AlLi3F6 (space group R3, rhombohedral) / r2SCAN0 / computed E_g 12.49 eV
TaSnO2N (space group P-1, triclinic) / rev-vdW-DF2 / computed E_g 1.34 eV